compound & space group & method & result \\
\hline
Sc₂MnSi₃ & P6₃/mmc, #194 & r2SCAN meta-GGA & 400–700 nm absorption cross section per volume of a sphere in water in the small-particle limit 12 μm²/μm³; 700–1350 nm absorption cross section per volume of a sphere in water in the small-particle limit 6.5 μm²/μm³ \\
Rb2Zn3SiP4 & C222 & r²SCAN shifted to the HSE06 gap & theoretical absorption edge offset above Eg 0.87 eV; photon energy at which the direct absorption coefficient reaches 10 μm⁻¹ 3.04 eV; α at 589 nm (direct transitions only) 0.64 per μm; maximum theoretical PV efficiency for a 0.5-micrometer-thick absorber (direct absorption only) 13.2 % \\